Calculated properties

We ran r2SCAN on Sn$_{3}$Ru$_{2}$La$_{3}$ [C2/m] and found that its ρλ product along the least favorable axis is 30.6 ×10⁻¹⁶ Ω m².
We ran r2SCAN on Pd$_{9}$CoTi$_{2}$ [P4/mmm] and found that its ρλ product along the least favorable axis is 38.7 ×10⁻¹⁶ Ω m².
We ran r2SCAN on Al$_{2}$ZrSc [Pmmm] and found that its ρλ product along the least favorable axis is 16.9 ×10⁻¹⁶ Ω m².
When Pd$_{3}$NiTiZr$_{2}$As$_{4}$ [Pm] is calculated with r2SCAN, the ρλ product along the least favorable axis is 137 ×10⁻¹⁶ Ω m².
When ordered RhIn$_{0.75}$Al$_{0.25}$ [P4/mmm] is calculated with r2SCAN, the ρλ product along the least favorable axis is 20.1 ×10⁻¹⁶ Ω m².
When Sn$_{3}$Pd$_{2}$RuMg$_{3}$ [P-62m] is calculated with r2SCAN, the ρλ product along the least favorable axis is 26.3 ×10⁻¹⁶ Ω m².
When NpPtMg$_{2}$O$_{8}$ [Cmmm] is calculated with r2SCAN, the ρλ product along the least favorable axis is 909 ×10⁻¹⁶ Ω m².
When Ga$_{2}$MnMg [P4/mmm] is calculated with r2SCAN, the ρλ product along the least favorable axis is 14.8 ×10⁻¹⁶ Ω m².
We ran r²SCAN+rVV10 on NbW2MoS8 [Pmm2] and found that its ρλ product along the least favorable axis is 246 ×10⁻¹⁶ Ω m².
When AuTi$_{2}$N [Cmcm] is calculated with r2SCAN, the ρλ product along the least favorable axis is 31.4 ×10⁻¹⁶ Ω m².
We ran r2SCAN on ZnZrHf$_{2}$N [Cmcm] and found that its ρλ product along the least favorable axis is 27.4 ×10⁻¹⁶ Ω m².
When Al$_{8}$Pd$_{3}$Y$_{3}$ [C2/m] is calculated with r2SCAN, the ρλ product along the least favorable axis is 35.1 ×10⁻¹⁶ Ω m².
We ran r2SCAN on Zn$_{2}$CuPd$_{3}$ [Cmmm] and found that its ρλ product along the least favorable axis is 15.9 ×10⁻¹⁶ Ω m².
We ran r2SCAN on Pt$_{4}$ZrCa$_{2}$Ge$_{3}$ [P-4m2] and found that its ρλ product along the least favorable axis is 27.9 ×10⁻¹⁶ Ω m².
We ran r2SCAN on RhNi$_{2}$ [Immm] and found that its ρλ product along the least favorable axis is 10.5 ×10⁻¹⁶ Ω m² and its current spin polarization is 30 %.
We ran r2SCAN on HfZrCTe [P-6m2] and found that its ρλ product along the least favorable axis is 46.8 ×10⁻¹⁶ Ω m².